compound & system & functional & remark & Rh 3d5/2 core-electron binding energy (CEBE) from E$_F$ on a scale anchored to one measured line [eV] & Rh 3d5/2 chemical shift referenced to the substrate's own Rh 3d5/2 line [eV] & initial-state component of the Rh 3d5/2 binding energy shift with respect to the substrate line [eV] & relaxation contribution to the Rh 3d5/2 chemical shift with respect to the substrate peak [eV] \\
\hline
pristine Rh(111) & surface Rh atom (bonded to H and 9 Rh; 0.1 Å above the adsorbate-free surface's top heavy atom) beside intact adsorbed SiMe4, coverage = 1.01/nm2 & r²SCAN ΔSCF on r²SCAN+rVV10 geometries & its lab check passed, but had no case like this & 306.85 & -0.37 & -0.43 & 0.06 \\